| Compound | Symmetry | Case | Method | Remark | Result | experiment |
|---|---|---|---|---|---|---|
| PtBrCl | Cc | ε_biax = +1% in the (010) plane | DFT (LDA) | - | hole mass (harmonic mean over directions) 1.251 m_e | - |
| CdSn3O4 | P4mm | - | vdW-DF-cx | - | hole mass (harmonic mean over directions) 0.995 m_e | - |
| wurtzite CdS | P6_3mc | - | PW91 | - | hole mass (harmonic mean over directions) 0.336 m_e | hole mass = 0.8 m_e (300 K) |
| tetragonal LaOCl | P4/nmm | - | PBE+D3(BJ) | doubtful | hole mass (harmonic mean over directions) 1.079 m_e | - |
| Ga3P2As | P3m1 | shear strain of +5.4% between the [1-100] and [0001] directions | PW91 | - | hole mass (harmonic mean over directions) 0.176 m_e | - |
| Sb2Se3 | - | two-dimensional crystal, εxx = +4%, other strain components zero, x ∥ shortest lattice vector | DFT-PBEsol | - | hole mass (harmonic mean over directions) 0.749 m_e; energy relative to the unstrained cell 8.678 meV/atom; uniaxial stress, positive in tension 1.743 N/m | - |
| InGaAl2O6 | Cm | - | r2SCAN+rVV10 | - | hole mass (harmonic mean over directions) 4.996 m_e | - |
| Ga2PAs | Cm | +1.6% uniaxial strain along [001], other dimensions held | GLLB-SC | - | hole mass (harmonic mean over directions) 0.207 m_e | - |
| SbF3 | Fm-3m | - | DFT (LDA) | doubtful | hole mass (harmonic mean over directions) 0.724 m_e | - |
| SnSi2O6 | C2 | - | mBJ | doubtful | hole mass (harmonic mean over directions) 3.550 m_e | - |
| ZrTiSnS6 | - | two-dimensional crystal | DFT-PBEsol | - | hole mass (harmonic mean over directions) 0.393 m_e | - |
| orthorhombic CsCaI3 | Pnma | - | DFT-PBEsol | - | hole mass (harmonic mean over directions) 0.836 m_e | - |
| Y2ScInN4 | I4/mmm | - | WC | - | hole mass (harmonic mean over directions) 0.248 m_e | - |
| defect chalcopyrite CdGa2Se4 | - | ε_biax = +1.5% in the (001) plane | DFT-PBEsol | - | hole mass (harmonic mean over directions) 0.288 m_e; energy relative to the unstrained cell 1.408 meV/atom; mean in-plane stress, positive in tension 0.584 GPa | - |
| K5SnAs3 | P2_1/c | +1% equibiaxial strain in (001), other strain components zero | mBJ | doubtful | hole mass (harmonic mean over directions) 1.207 m_e | - |
| LiTaF3 | R-3 | - | DFT-PBEsol | doubtful | hole mass (harmonic mean over directions) 0.224 m_e | - |
| InAlO3 | R32 | +0.8% biaxial strain in the (11-20) plane | DFT-PBEsol | doubtful | hole mass (harmonic mean over directions) 1.652 m_e | - |
| SrPbTi2O6 | P4mm | - | DFT-r2SCAN | - | hole mass (harmonic mean over directions) 0.522 m_e | - |
| Li2MnCl4 | Cmmm | - | DFT-PBEsol | doubtful | hole mass (harmonic mean over directions) 1.923 m_e | - |
| ScLaBiAlO6 | R3 | - | DFT-PBEsol | - | hole mass (harmonic mean over directions) 2.169 m_e | - |
| GaAl6P7 | Cm | ε_biax = -1% in the (010) plane | DFT-PBEsol | - | hole mass (harmonic mean over directions) 0.338 m_e; energy relative to the unstrained cell 2.254 meV/atom; mean in-plane stress, positive in tension -1.757 GPa | - |
| Lu2YN3 | Immm | - | DFT-r2SCAN | - | hole mass (harmonic mean over directions) 0.357 m_e; shear modulus (Hill average) 144.7 GPa; Young's modulus (Hill average) 342.4 GPa | - |
| Ba2LaNbO6 | C2/m | -3.6% biaxial strain in the (001) plane | DFT-r2SCAN | - | hole mass (harmonic mean over directions) 2.143 m_e; energy relative to the unstrained cell 24.03 meV/atom; mean in-plane stress, positive in tension -6.811 GPa | - |
| K2GeAs2 | Ibam | +3% biaxial strain in the (001) plane | DFT-PBE | - | hole mass (harmonic mean over directions) 1.018 m_e | - |
| W2Mo2S7Se | P3m1 | - | GFN1-xTB (tight binding) | - | hole mass (harmonic mean over directions) 0.796 m_e; shear modulus (Hill average) 30.25 GPa; Young's modulus (Hill average) 77.25 GPa; elastic constant C11 175.6 GPa; elastic constant C12 37.82 GPa | - |
| WMoS3Se | P3m1 | ε_biax = +2.4% in the (0001) plane | LAK | - | hole mass (harmonic mean over directions) 0.633 m_e | - |
| ScLuBiAlO6 | R3 | - | DFT-PBE | - | hole mass (harmonic mean over directions) 4.142 m_e | - |
| ScGaIn2O6 | R3 | +1.8% shear strain between [11-20] and [0001] | DFT-PBE | doubtful | hole mass (harmonic mean over directions) 2.056 m_e | - |
| Sn4Se5S3 | Cm | uniaxially strained by +4.5% along [001] | DFT (LDA) | - | hole mass (harmonic mean over directions) 0.732 m_e | - |
| CaBi2SnO6 | R-3 | - | DFT-PBE | doubtful | hole mass (harmonic mean over directions) 4.000 m_e | - |
| CdCl2 | - | two-dimensional crystal | DFT-PBEsol | - | hole mass (harmonic mean over directions) 1.004 m_e | - |
| wolframite-type ScNbO4 | P2/c | +2% equibiaxial strain in (001), other strain components zero | DFT-PBEsol | doubtful | hole mass (harmonic mean over directions) 2.414 m_e | - |